DFT results

r²SCAN run on PtSn3O8 (space group P2/m), partner: Au(111) finished: work of adhesion Wad on Au(111) (r2SCAN) = 0.37 J/m^2, wetting ratio with the gold (111) surface calculated using the r²SCAN meta-GGA = 0.21